compound; space group; case; theory; energy relative to the unstrained cell [meV/atom]; mean in-plane stress, positive in tension [GPa]
Cd5HgS3TeSe2; Cm; -1.6% (001) biaxial strain; SevenNet-0 (machine-learned potential); 2.446; -0.853